Calculated properties

intermetallic CaYRh4Sn2 (P-6m2, #187), (11-20)-oriented surface, 4.4 Å thick; HSE06; density of states within about 0.2 eV of the Fermi level: 0.516 states/eV per atom
WAlO4 (P21/c), (010) surface, 9.0 Å film; r2SCAN; density of states within about 0.2 eV of the Fermi level: 0.402 states/eV per atom
CoPt2Ni2Si4 (cobalt platinum nickel silicide) (P3m1, #156), (11-20)-oriented surface, 3.9 Å thick; HSE06; density of states within about 0.2 eV of the Fermi level: 0.457 states/eV per atom
intermetallic RhSn2 (I4/mcm, #140), (101)-oriented surface, 10.6 Å thick; HISS; density of states within about 0.2 eV of the Fermi level: 0.434 states/eV per atom
In2AuCoSb2 (indium gold cobalt antimonide), thin film exposing the (11-20) face, film thickness ~9 Å, plane indexed on the ordered lattice; rev-vdW-DF2; density of states within about 0.2 eV of the Fermi level: 0.584 states/eV per atom
intermetallic Mg3YCu3, thin film exposing the (0001) face, thickness: approx. 9 Å, indexing: ordered cell, substitution: Cd for outermost Mg; HSE12s; density of states within about 0.2 eV of the Fermi level: 0.470 states/eV per atom
intermetallic Nb4Ru5Zn (P4/mmm, #123), (110)-oriented surface, 8.9 Å thick; vdW-DF2 (remark: doubtful); density of states within about 0.2 eV of the Fermi level: 0.679 states/eV per atom
IrCuO4 (iridium copper oxide) (I41md, #109), (110)-oriented surface, 6.6 Å thick; r2SCAN; density of states within about 0.2 eV of the Fermi level: 0.692 states/eV per atom
Ni2Zn2Ge (P-3m1), (10-10) surface, 6.8 Å film; PBEsol; density of states within about 0.2 eV of the Fermi level: 0.544 states/eV per atom
intermetallic SrPtGa3 (Cmcm, #63), (100)-oriented surface, 6.3 Å thick; PBEsol; density of states within about 0.2 eV of the Fermi level: 0.465 states/eV per atom
intermetallic HfTiNi2 (P21/m, #11), (010)-oriented surface, 5.9 Å thick; r2SCAN+rVV10; density of states within about 0.2 eV of the Fermi level: 1.001 states/eV per atom
BaPd2SnSb (barium palladium tin antimonide) (P21/m, #11); r2SCAN+SOC (remark: doubtful); density of states within about 0.2 eV of the Fermi level: 0.446 states/eV per atom
intermetallic V2CrMn (Fm-3m, #225), (110)-oriented surface, 4.0 Å thick; r2SCAN; density of states within about 0.2 eV of the Fermi level: 1.303 states/eV per atom
WRu2Si (tungsten ruthenium silicide) (P4/mmm, #123); PBEsol; density of states within about 0.2 eV of the Fermi level: 0.561 states/eV per atom; mean Fermi velocity: 5.381 10⁵ m/s; shear modulus (Hill average): 152.6 GPa; Young's modulus (Hill average): 393.7 GPa; elastic constant C11: 561.8 GPa; elastic constant C12: 138.6 GPa
Y3AlSe2 (yttrium aluminum selenide) (Immm, #71), (001)-oriented surface, 19.0 Å thick; BLYP; density of states within about 0.2 eV of the Fermi level: 0.292 states/eV per atom
SrY2S3 (strontium yttrium sulfide) (P-3m1, #164); MS-B86bl; density of states within about 0.2 eV of the Fermi level: 0.317 states/eV per atom